DFT results

Task: estimate the ωB97M-V//r2SCAN+rVV10 with a CCSD(T) cluster correction result for the reaction Ge2H6(g) + H* → GeH3* + GeH4(g) (exchange with a surface group; the molecule's Ge atom gives one of its own H atoms to the leaving group, and takes the surface's) at a surface Si atom on H-covered Si(111) (1.15 nm² cell) (remark: not checked against measurements; the saddle covers only part of the step).
Answer: energy barrier measured from the adsorbed state 1.66 eV, E_TS relative to separated reactants 1.38 eV, reverse activation barrier measured from the adsorbed final state 1.80 eV and overall activation energy, largest rise from any state to a later one, with desorption included 1.66 eV

Q: What does RPBE//rev-vdW-DF2 give for F–Si bond scission of SiF* to F* + Si* over Ir(211) (remark: not checked against measurements)?
A: The energy of reaction with all species adsorbed separately is 1.28 eV.

Task: estimate the r2SCAN result for a gold-on-silicon substitution in 4H-SiC (most stable geometry for each charge state) (remark: not checked against measurements).
Answer: minimum principal component of the elastic dipole tensor for q = 0 (positive = expansive) 12.5 eV, intermediate eigenvalue of the elastic dipole tensor in charge state 0 (positive for lattice expansion) 12.5 eV and maximum eigenvalue of the elastic dipole tensor P_ij for q = 0 (positive = expansive) 13.2 eV

Task: estimate the transition-state theory on CCSD(T)//PBE0-D3(BJ) result for the gas-phase reaction AlH3 + HF → AlH2F + H2 (remark: not checked against measurements; the reactants first form a complex; the barrier from the reactants' complex may be much higher).
Answer: lg(k′/s⁻¹) at 200 °C and 100 Pa coreactant partial pressure, pseudo-first-order 6.9, lg(k′/s⁻¹) at 300 °C and 100 Pa coreactant partial pressure, pseudo-first-order 6.4 and lg(k′/s⁻¹) at 400 °C and 100 Pa coreactant partial pressure, pseudo-first-order 6.0

Q: What does r2SCAN+rVV10 give for polar orthorhombic (Pca21) ZrO₂ with Sr on 3.12% of the cation sites and compensating vacancies on 1.56% of the O sites (film constrained in plane to the (111) net of the polar phase, biaxially strained by -3%, own lowest-energy orientation, alloy modeled by one Zr₃₁SrO₆₃ SQS)?
A: The mean Sr charge state from Bader partitioning, positive for electron loss is 1.58 e, the mean Zr charge state from Bader partitioning, positive for electron loss is 2.68 e and the mean O charge state from Bader partitioning, positive for electron loss is -1.34 e.

Q: What does optB88-vdW//rev-vdW-DF2 give for the reaction SiC* → C* + Si* on Al-terminated Al₃Ta(110) (remark: the same calculation in rev-vdW-DF2 missed its lab check; the top lies below the separated reactants or products)?
A: The activation barrier relative to the adsorbed reactant is 1.30 eV.

Q: What does HSE06 on r2SCAN geometries give for an O atom (bonded to 2 In and 1 Ga; 3.81 Å from the defect) at an O vacancy holding one H (charge -1; as H on metal; the missing O was bonded to 2 In, 1 Ga and 1 Zn; nearest metals Ga at 2.1 Å, In at 2.1 Å, Zn at 2.4 Å, In at 2.5 Å and In at 3.6 Å) in amorphous InGaZnO_x (In/Ga/Zn molar ratio 3/2/1) (remark: such values missed their lab check; a learned potential made the glass; metals trap two of the electrons, and in HSE06 such forms are almost never as stable as charge +1; includes a lasting rearrangement of the glass)?
A: The ¹⁷O quadrupole coupling constant (C_Q) is 5.82 MHz.

Task: estimate the rev-vdW-DF2//r2SCAN+rVV10 result for the reaction MoO2Cl2 → MoO2Cl2* (between the inhibitors) at a full inhibitor layer of pyridine (bound by pyridine → C5H4N* + H*; 3.8 per nm²) on clean TiSi₂(001) with the C54 structure (1.57 nm² supercell) (remark: not checked against measurements; the slab has a lower form).
Answer: ΔE_r for forming the adsorbed products from the non-interacting reactants -1.86 eV

Task: estimate the rev-vdW-DF2 result for MgCp2 adsorbed on bare W(110) (non-dissociative adsorption, θ = 0.88 nm⁻²) (remark: partly dissociated, with a bond stretched by over 18%).
Answer: shortest adsorbate–surface Mg–W distance 2.69 Å

Task: estimate the r2SCAN+rVV10 result for (benzene)(1,3-cyclohexadiene)ruthenium adsorbed on clean Mo(110) (1.12 nm² supercell) (remark: crowded by its periodic images; the adsorbed molecule has a nearly broken bond).
Answer: adsorption energy for molecular (undissociated) adsorption, negative if favorable -5.17 eV

Task: estimate the rev-vdW-DF2//r2SCAN+rVV10 result for the etch reaction InF3(s) + 2 PMe3(g) → InF3(PMe3)2(g) of InF₃ bulk (R-3c) (remark: only r2SCAN+rVV10 has a lab check's verdict).
Answer: net reaction energy per atom removed 0.40 eV

Task: estimate the PBEsol ΔSCF on r2SCAN+rVV10 geometries result for an F atom (bonded to Zn of the surface) of intact adsorbed ClF3 on clean amorphous InGaZnO₄ surface (adsorbed at a surface density of 0.86 × 10¹⁴ per cm²) (remark: its lab check passed, but had no case like this; one small patch, and a learned potential made the glass; partly dissociated, with a bond stretched by over 18%; at best metastable, as a reacted form is lower).
Answer: F 1s XPS peak position on a binding-energy scale zeroed at the adsorbate-free surface's vacuum level and calibrated with one measured line 689.76 eV

Q: What does r2SCAN+rVV10 give for the reaction imidazole → N2C3H3* + H* (by N-H scission, with the H going to the surface's N) on TiN (100), bare (1.16 nm² supercell) (remark: not checked against measurements)?
A: The ΔE_r for forming the adsorbed products from the non-interacting reactants is -0.79 eV.

Task: estimate the rev-vdW-DF2 result for C₂H₄/RuSi(110) (CsCl-type, Ru/Si-terminated).
Answer: shortest C-Ru distance (adsorbate C, surface Ru) 2.28 Å, internal C-H bond length of the adsorbate 1.09 Å and carbon–carbon bond length in the adsorbate 1.40 Å

Q: What does RPBE on rescaled r2SCAN geometries give for a free-standing [21̄1̄0] nanowire (d = 1.21 nm) of tungsten carbide WC (P6̄m2) (W₁₆C₁₆ per period, 32 atoms in total) (remark: functionals differ widely on its moments; its moments gain little, and may vanish with more k-points)?
A: The maximum atomic magnetic moment is 0.17 μ_B, the minimum atomic magnetic moment m_min (negative when opposite to the largest moment) is 0.00 μ_B and the summed site magnetic moments Σm_i per 32-atom cell is 0.44 μ_B.

Q: What does rev-vdW-DF2 give for 1,2,4-triazole adsorbed on bare β-Mo2N(001) (non-dissociative adsorption, θ = 0.69 nm⁻²) (remark: the same calculation in r2SCAN+rVV10 missed its lab check; the surface is metastable, as it has a lower form)?
A: The adsorption energy E_ads (negative = exothermic) is -1.96 eV.

Q: What does r2SCAN give for Mo-doped polar orthorhombic (Pca2_1) HfO₂ with Mo on 6.25% of the cation sites and compensating vacancies on 3.12% of the cation sites (no applied stress, Hf₂₉Mo₂O₆₄ quasirandom supercell (one configuration), homogeneous reversal via polar-spacer layer interchange) (remark: not checked against measurements)?
A: The energy of the switched state relative to the initial state, with the dopant sites unchanged is 8.6 meV per formula unit and the half of the polarisation reversal 2P_s along the c-axis is 53.3 μC/cm2.

Task: estimate the optB88-vdW//rev-vdW-DF2 result for adsorbed cyclo-CCH(O)CHCHCH on the (211) surface of rhodium (remark: the same calculation in rev-vdW-DF2 missed its lab check).
Answer: E_form (ref. H₂O(g), CH₄(g), H₂(g)) 5.13 eV

Q: What does r2SCAN molecular dynamics give for the recoil ejection of SO from the surface of monolayer of MoS2, then modified (added O: 0.7 per nm²) (recoil: 4.398 eV to whole SO, direction: outward normal, S-Mo bonds to surface: 3, depth of group's S below highest atom: 1.47 Å, cell: 1.40 nm², temperature: 0 K, one trajectory)?
A: The peak force opposing SO ejection is 4.67 eV/Å, the Δz(SO) at peak force is 0.620 Å, the ejection angle from the surface normal as the SO clears the surface is 13 °, the in-plane centre-of-mass kinetic energy of the SO group as it comes free is 0.01 eV, the rovibrational kinetic energy of SO as it clears the surface is 0.22 eV and the slab KE as the SO fragment clears the surface is 0.48 eV.

Task: estimate the PBE0-D3(BJ)//ωB97X-D3(BJ) result for dissociative electron attachment to gas-phase RhFCl₂ yielding F⁻ and RhCl₂ (remark: not checked against measurements).
Answer: thermodynamic energy threshold E_thr at 0 K -0.37 eV

Q: What does r2SCAN give for a Zn atom (bonded to 4 O; 2.60 Å from the defect) at interstitial H (charge -1; as a hydroxyl; nearest metals In at 2.6 Å, Zn at 2.6 Å, In at 2.6 Å, Zn at 2.7 Å and In at 2.9 Å) in In-Zn-O in the amorphous phase (In:Zn at. ratio 1:1) (remark: such values missed their lab check; a learned potential made the glass; it may ionize in a larger cell; metals trap two of the electrons, and in HSE06 such forms are almost never as stable as charge +1)?
A: The ⁶⁷Zn NMR quadrupolar coupling parameter C_Q is 14.4 MHz and the asymmetry parameter of the nuclear quadrupole interaction is 0.51.

Q: What does r2SCAN-D4//ωB97X-D3(BJ) give for the gas-phase dissociative ionization e⁻ + Ge(OMe) → Ge + OCH3⁺ (rearranged) + 2 e⁻ (remark: not checked against measurements; an atom's spin-orbit lowering may be too small)?
A: The thermodynamic energy threshold E_thr at 0 K is 11.04 eV.

Task: estimate the r2SCAN result for alpha-Ga₂O₃.
Answer: minimum principal value of the onsite force-constant tensor Φ_ii of the oxygen atom 9.3 eV/Å², on-site force constant of O along the intermediate principal axis 15.6 eV/Å² and on-site IFC of O (stiffest axis) 21.4 eV/Å²

Task: estimate the RPBE-D3//r2SCAN+rVV10 result for bis(N,N'-diisopropylacetamidinato)manganese adsorbed on hydroxylated α-Al2O3(0001), with 15.3 bridging OH per nm² (non-dissociative adsorption, θ = 0.73 nm⁻²) (remark: not checked against measurements).
Answer: adsorption energy E_ads (negative = exothermic) -1.32 eV